- Cu3GeO4 [Pmn2_1]: HSE06 largest on-site spin moment 0.597 Bohr magnetons
- RbCrSe2 [P-3m1], (11-20) surface, 3.8 Å film: r²SCAN largest on-site spin moment 3.195 Bohr magnetons
- CrAlSe3 [Cmc2_1], 2D form, 2 layers: MVS largest on-site spin moment 3.248 Bohr magnetons
- Ni2P2O7 [C2/m]: r²SCAN (remark: not the ground state) largest on-site spin moment 1.734 Bohr magnetons
- AcCuTeO6 [P312]: HISS largest on-site spin moment 1.146 Bohr magnetons
- MoI3 [Pmmn], Te-for-I substitution (Te_I) (site 2 of 4), 1 in 24: r2SCAN+rVV10 (remark: doubtful: the cell may not be fully relaxed) largest on-site spin moment 2.267 Bohr magnetons
- ferropseudobrookite (FeTi2O5), (001) surface plane, 10.0 Å film: r2SCAN+rVV10 largest on-site spin moment 3.476 Bohr magnetons
- GdNiP [P6_3/mmc]: HSE06 largest on-site spin moment 7.145 Bohr magnetons
- Mg2MnCl6 [C2/m], sheet, 2 layers: vdW-DF-C09 largest on-site spin moment 4.593 Bohr magnetons
- cubic perovskite BaFeO3, Cd-for-Fe substitution (Cd_Fe), 1 in 7: r²SCAN (remark: doubtful: the result may have an error that comes from the set-up or the analysis) largest on-site spin moment 2.977 Bohr magnetons
- Y3ScO6 [R-3], Mo substituting for Y, 1 in 12: HSE06 (remark: doubtful: two programs disagree under PBEsol) largest on-site spin moment 2.010 Bohr magnetons
- NiV2F12 [P-1], neutral vacancy on the vanadium sublattice (v_V), 45-atom cell: r2SCAN+rVV10 largest on-site spin moment 2.060 Bohr magnetons
- Cs2AuMnBr6 (100) [I4/mmm], 11.6 Å film: HSE06 largest on-site spin moment 4.106 Bohr magnetons
- Sr2SeBr2, Te substituting for Br in a sheet, 1 in 14: HSE03 (remark: doubtful: differences from other cells or methods may come from unequal k-meshes, smearings or other settings) largest on-site spin moment 0.557 Bohr magnetons
- RbCaBrI2 [P2_1/m], Te-for-Br substitution (Te_Br), 1 in 6: HSE06 (remark: doubtful: the result may have an error that comes from the set-up or the analysis) largest on-site spin moment 0.620 Bohr magnetons
- Ba2CuGe2O7 [P-421m], (100) surface, 8.5 Å film: HISS largest on-site spin moment 0.712 Bohr magnetons